First-principles data

Formula & Space group & System & Theory & Interatomic distance of the most elongated Mg-O neighbor pair at 12.5% strain in tension [Å] & Interatomic distance of the most elongated Mg-O neighbor pair at 15% strain in tension [Å] & Interatomic distance of the most elongated Mg-O neighbor pair at 17.5% strain in tension [Å] & Interatomic distance of the most elongated Mg-O neighbor pair at 20% strain in tension [Å] & Interatomic distance of the most elongated Mg-O neighbor pair at 22.5% strain in tension [Å] & Interatomic distance of the most elongated Mg-O neighbor pair at 25% strain in tension [Å] \\
\hline
MgAl$_2$O$_4$ (magnesium aluminate) & No. 227 & spinel structure, in tension along [111], other stresses relaxed & DFT-r2SCAN & 2.197 & 2.323 & 2.483 & 2.685 & 2.864 & 3.059 \\